When the (0001) surface of Pt2Te (P63/mmc) (4.3 Å film) is calculated with rVV10, the surface energy γ is 2.04 J/m2.

We ran HSE06 on Ta2NbCo9 (R-3m) (remark: doubtful: it includes the strain energy of another functional's geometry) and found that its E_form is 0.27 eV atom⁻¹.

We ran r²SCAN on Cs2OsCl6 (caesium hexachloroosmate(IV)) (#225) and found that its D(E) averaged from about 0.4 eV below to about 0.4 eV above E_F is 0.443 states/eV per atom, its spin polarisation near the Fermi level is -99.96 % and its highest spin moment of any atom is 1.528 μ_B.

When the (100) facet of Y3Co intermetallic (#62) (thickness t = 3.4 Å) is calculated with PBEsol, the vacuum work function is 2.83 eV.